First-principles data

Compound, System, Method, Remark, C_Q(⁷¹Ga) [MHz]
"indium gallium oxide (amorphous, 1 In per 2 Ga)", "Ga atom (bonded to 5 O; 3.10 Å from the defect) at interstitial H (charge -1; as a hydroxyl; nearest metals Ga at 2.4 Å, In at 2.8 Å, Ga at 2.9 Å, Ga at 3.1 Å and Ga at 3.4 Å)", HSE06 on r²SCAN geometries, "such values missed their lab check; a learned potential made the glass; metals trap two of the electrons, and in HSE06 such forms are almost never as stable as charge +1", 16.2
non-crystalline In–Ga–Zn oxide with [In]:[Ga]:[Zn] = 1:4:1, "Ga atom (bonded to 4 O; 2.73 Å from the defect) at interstitial H (charge +1; as a hydroxyl; nearest metals Ga at 2.3 Å, Ga at 2.4 Å, Ga at 2.7 Å, Ga at 3.0 Å and Ga at 3.0 Å)", LAK on r²SCAN geometries, such values missed their lab check; a learned potential made the glass, 21.6